Ge(111) slab with a single Cl atom adsorbed on every top-layer atom, band of the Ge-Cl stretch of Cl bonded to Ge (9 modes per cell), supercell cross-section 1.2 nm² by rev-vdW-DF2 → intensity-weighted average harmonic wavenumber 414 cm⁻¹
HfO2(001) (monoclinic, hydroxylated, 7.6 bridging OH/nm²), band of the Hf-Cl stretch of Cl bonded to two Hf (one mode per cell) at the reacting site after the step O-H* + HfCl4 → O-HfCl3* + HCl, supercell cross-section 1.1 nm² by PBEsol (remark: such values missed their lab check in r2SCAN+rVV10; the product may have lower forms; less sure, as it couples to atoms that were held) → harmonic frequency 311 cm⁻¹
amorphous SiO2 with 4.1 OH per nm², band of the antisymmetric Si-O stretch of OH bonded to Si (mixed with the Si-O stretch of O bonded to Hf and Si; 2 modes per cell) at the reacting site before the step O-H* + (O)2Hf(NEtMe)2* → (O)3Hf(NEtMe)* + HNEtMe (earlier: Hf(NEtMe)4 binds at O-H and loses NEtMe as HNEtMe, then the grafted group loses NEtMe as HNEtMe to another O-H), 1.5 nm² cell by rev-vdW-DF2 (remark: such values missed their lab check in r2SCAN+rVV10; one small patch, and a learned potential made the glass) → intensity-weighted average harmonic wavenumber 999 cm⁻¹
2H-MoS2 (P63/mmc), F on S's site next to N on S's site, 2H polytype, at the measured lattice, charge -1, Cs symmetry, local vibrational mode: the 2nd highest of 5 by r2SCAN → harmonic vibrational frequency 592 cm⁻¹, harmonic vibrational frequency with the defect's ¹⁴N replaced by ¹⁵N 573 cm⁻¹
clean Rh(111) surface, band of the symmetric N-C stretch of CH3 bonded to N (one mode per cell) at the reacting site before the step NMe2* + H* → HNMe2 (earlier: HNMe2 dissociates at a bond to H), supercell cross-section 1.0 nm² by r²SCAN+rVV10 (remark: such values missed their lab check in r2SCAN+rVV10) → harmonic frequency 920 cm⁻¹, harmonic vibrational frequency upon H-to-D isotopic substitution 803 cm⁻¹
zinc-blende boron nitride, S_{N}–H_{i}, charge 0, C3v symmetry, local vibrational mode: the 2nd highest of 2, a bend or wag of H across its bond to B, 2-fold degenerate by RPBE at r²SCAN's lattice → harmonic vibrational frequency 1883 cm⁻¹
InGaZnO4 (amorphous, surface OH: 6.9 nm⁻²), band of the bend of OH bonded to Al and In (the higher in wavenumber of 2 such; one mode per cell) at the reacting site before the step O-AlCl2* + H2O → O-AlCl(OH)* + HCl (earlier: AlCl3 monomer binds at O-H and loses Cl as HCl), supercell cross-section 1.2 nm² by PBEsol (remark: such values missed their lab check in r2SCAN+rVV10; one small patch, and a learned potential made the glass) → harmonic frequency 1222 cm⁻¹
2×1-reconstructed (100) face of silicon with each row consisting of identically oriented NH2–Si–Si–H dimers, band of the bend of SiH bonded to three Si (2 modes per cell) at the reacting site after the step N-H* + Hf(NEtMe)4 → N-Hf(NEtMe)3* + HNEtMe, supercell cross-section 1.2 nm² by PBEsol (remark: the product may have lower forms) → intensity-weighted average harmonic wavenumber 570 cm⁻¹
4H-SiC (P63mc), Ti on Si's site next to interstitial C, 4H polytype, charge -1, Cs symmetry, local vibrational mode: the highest of 3, an asymmetric C-C-Si stretch by RPBE at r²SCAN's lattice → harmonic vibrational frequency 1442 cm⁻¹
aluminum nitride, V_{Al}–H_{i}, charge -1, C1 but nearly Cs symmetry, local vibrational mode: the 2nd highest of 3, a bend or wag of H across its bond to N by HSE06 at r²SCAN's lattice → harmonic vibrational frequency 1039 cm⁻¹
β-Si3N4(0001) with 6.0 NH2 and 6.0 NH per nm², band of the scissor of NH2 bonded to Si (4 modes per cell) at the reacting site after the step Ru(dmbd)(CO)3 → Ru(dmbd)(CO)2* + CO (dmbd = 2,3-dimethylbutadiene), 1.5 nm² cell by rev-vdW-DF2 (remark: such values missed their lab check in r2SCAN+rVV10; the product may have lower forms) → intensity-weighted average harmonic wavenumber 1494 cm⁻¹
bare Ir(111), band of the skeletal bend at N bonded to two C and two Ir (mixed with the antisymmetric Ir-N stretch of N bonded to two C and two Ir; skeletal bend at Ir bonded to 9 Ir and N; the 2nd highest in wavenumber of 3 such; one mode per cell) at the reacting site before the step SiMe3* → SiMe2* + Me* (earlier: SiMe3(NMe2) dissociates at its bond to NMe2), 1.0 nm² cell by rev-vdW-DF2 (remark: such values missed their lab check in r2SCAN+rVV10) → harmonic frequency 417 cm⁻¹
gallium antimonide, Be_{Ga}–Te_{Sb}, charge 0, C3v symmetry, local vibrational mode: the 2nd highest of 2 by r2SCAN → harmonic vibrational frequency 362 cm⁻¹, ω_harm (64-site cell, 1 k-point) 355 cm⁻¹
hydroxylated (0001) surface of α-Al2O3 at a bridging OH coverage of 15.3 nm⁻², band of the O-H stretch of hydrogen-bonded OH bonded to two Al (the lower in wavenumber of 2 such; one mode per cell) at the reacting site after the step O-H* + (O)2MoF4* → (O)3MoF3* + HF (earlier: MoF6 binds at O-H and loses F as HF, then the grafted group loses F as HF to another O-H), supercell cross-section 1.4 nm² by PBEsol (remark: such values missed their lab check in r2SCAN+rVV10; the product may have lower forms) → harmonic frequency 3331 cm⁻¹
clean Cu(100) surface, band of the symmetric C-H stretch of CH3 bonded to Si (3 modes per cell) at the reacting site after the step SiMe3(NMe2) → SiMe3* + NMe2*, supercell cross-section 1.0 nm² by r²SCAN+rVV10 (remark: such values missed their lab check in r2SCAN+rVV10; the product may have lower forms) → intensity-weighted average harmonic wavenumber 2978 cm⁻¹, band position with Morse anharmonic correction 2848 cm⁻¹, harmonic vibrational frequency upon H-to-D isotopic substitution 2140 cm⁻¹
GaAs(110) (bare), band of the rock of CH3 bonded to Si (the highest in wavenumber of 3 such; 3 modes per cell) at the reacting site after the step SiMe3(NMe2) → SiMe3* + NMe2*, supercell cross-section 1.4 nm² by r²SCAN+rVV10 (remark: the product may have lower forms) → intensity-weighted average harmonic wavenumber 846 cm⁻¹, harmonic vibrational frequency upon H-to-D isotopic substitution 703 cm⁻¹
bare Ru(0001), band of the bend of CH bonded to two C and Ru (mixed with the C-C stretch of CH bonded to two C and Ru; bend of CH bonded to two C and two Ru; the 3rd highest in wavenumber of 6 such; 2 modes per cell) at the reacting site before the step C5H5* → C5H4* + H* (earlier: Cp is adsorbed alone), 1.0 nm² cell by r²SCAN+rVV10 (remark: such values missed their lab check in r2SCAN+rVV10) → intensity-weighted average harmonic wavenumber 1051 cm⁻¹
bare GaN(10-10), band of the umbrella of CH3 bonded to N (the lower in wavenumber of 2 such; one mode per cell) at the reacting site after the step SiMe3(NMe2) → SiMe3* + NMe2*, 1.0 nm² cell by r²SCAN+rVV10 (remark: the product may have lower forms) → harmonic frequency 1405 cm⁻¹
bixbyite indium oxide (Ia-3), Si_{In}–Si_{In}, charge +2, C1 symmetry, local vibrational mode: the highest of 8 found about its light atoms, mainly a stretch of O-Si by r2SCAN (remark: its lab check passed, but had no case like this; further local modes may be missing) → harmonic vibrational frequency 857 cm⁻¹, mode wavenumber in the harmonic approximation when both Si atoms in the defect are ³⁰Si rather than ²⁸Si 850 cm⁻¹, harmonic frequency ω with an O atom 1.66 Å away from the defect's Si labeled as ¹⁸O instead of ¹⁶O 832 cm⁻¹
aluminum arsenide, C_{As}–H_{i}, charge -2, C2v symmetry, local vibrational mode: the 4th highest of 14 by r2SCAN → harmonic vibrational frequency 688 cm⁻¹, harmonic vibrational wavenumber after ¹²C → ¹³C isotopic substitution of the defect's C 666 cm⁻¹
bare Al(111), gain peak (mostly the antisymmetric deformation of CH3 bonded to N) in the infrared difference spectrum (after less before, reacting groups only, field normal to the surface, 20 cm-1 line width) of the step Hf(NMe2)4 → Hf(NMe2)3* + NMe2*, 1.1 nm² cell by r²SCAN+rVV10 (remark: such values missed their lab check in r2SCAN+rVV10; the product may have lower forms) → harmonic frequency 1479 cm⁻¹
cubic Y2O3 (Ia-3), Al on Y's site next to interstitial O, charge 0, C1 symmetry, local vibrational mode: the highest of 2, mainly a stretch of O-O by RPBE at r²SCAN's lattice (remark: its lab check passed, but had no case like this) → harmonic vibrational frequency 828 cm⁻¹
tungstenite (tungsten disulfide) (P6_3/mmc), N_{S}–V_{W}, 2H polytype, at the measured lattice, charge 0, Cs symmetry, local vibrational mode: the highest of 2 by PBEsol → harmonic vibrational frequency 673 cm⁻¹
zinc-blende SiGe, C_{Si}–V_{Si}, an ordered alloy, charge -1, Cs symmetry, local vibrational mode: the 2nd highest of 3 by HSE06 at r²SCAN's lattice (remark: the ground state's spin is unsure; the cell may be too small) → ω_harm (64-site cell, 1 k-point) 520 cm⁻¹
clean Mo(110) surface, band of the symmetric stretch of H bonded to Mo and Si (mixed with the antisymmetric stretch of H bonded to Mo and Si; one mode per cell) at the reacting site after the step SiH3* → SiH2* + H* (earlier: SiH4 dissociates at its bond to H), supercell cross-section 1.1 nm² by PBEsol (remark: such values missed their lab check in r2SCAN+rVV10; the product may have lower forms) → harmonic frequency 1560 cm⁻¹
baddeleyite (zirconia), Mg_{Zr}–N_{O}, charge +2, at a 3-fold site of O, C1 symmetry, local vibrational mode: the 2nd highest of 2, an asymmetric O-N-O stretch by r2SCAN (remark: its lab check passed, but had no case like this) → harmonic vibrational frequency 915 cm⁻¹, harmonic vibrational frequency with the defect's ¹⁴N replaced by ¹⁵N 898 cm⁻¹, harmonic frequency ω with an O atom 1.37 Å away from the defect's N labeled as ¹⁸O instead of ¹⁶O 898 cm⁻¹
CuAu-I ordered InGaAs2 (P-4m2), Si on Ga's site next to a vacancy of In, In and Ga in alternate (001) planes (the real alloy is mostly random), charge 0, C1 symmetry, local vibrational mode: the 2nd highest of 3 by PBEsol at r²SCAN's lattice → ω_harm (64-site cell, 1 k-point) 336 cm⁻¹